compound & symmetry & system & functional & remark & theoretical bandgap energy [eV] \\
\hline
LuScTe2 & P-3m1 & on the lattice of LuScSe2 & DFT (PBEsol) & - & 0.0 \\
monoclinic strontium hafnium selenide (Sr2HfSe4) & P21/m & at the lattice parameters of Ba2HfSe4 & DFT (PBEsol) & - & 2.1 \\
monoclinic hafnium platinum sulfide (HfPt2S6) & C2/m & - & HSE06 hybrid DFT & - & 1.8 \\
tetragonal Hg-Cu compound HgCu5 & P4/mmm & - & BEEF-vdW & - & 0.0 \\
trigonal Cd3Hg3SSe5 & P3m1 & - & HSEsol & - & 0.4 \\
Mn5HgSe3Te3 & P3m1 & - & HSE06 hybrid DFT & doubtful & 0.7 \\
Hf4GaGeC2 & P-6m2 & - & OFR2 & - & 0.0 \\
trigonal FeKO6I & P312 & under 5 GPa & B1WC & - & 2.6 \\